Computed values

| crystal | space group | system | functional | result |
|---|---|---|---|---|
| InScS<sub>2</sub> | R-3m | temperature: 600, bands: hse06, carriers: holes, doping: 19 | AMSET without the carriers' screening of phonons (r2SCAN's bands fitted to HSE06's, with spin-orbit coupling) | hole mobility at 600 K (AMSET) 21 cm²/Vs; AMSET hole mobility along the second-best axis at 600 K 10 cm²/Vs; Fröhlich scattering fraction for holes in the impurity-free crystal at 600 K 96 %; polar optical phonon scattering rate of holes in the pure crystal at 600 K 258.8 per ps; AMSET-calculated mobility at 600 K for a hole concentration of 10¹⁹ cm⁻³ 20 cm²/Vs; AMSET electrical conductivity at 600 K for a hole concentration of 10¹⁹ cm⁻³ 33 S/cm |
| Fe<sub>16</sub>MnTi<sub>7</sub>Si<sub>8</sub> | Fm-3m | - | r2SCAN meta-GGA | density 7.01 g/cm^3; formation energy with respect to competing phases 20 meV atom⁻¹; E<sub>coh</sub> 5.10 eV per atom; D(E<sub>F</sub>) 0.25 per eV per atom |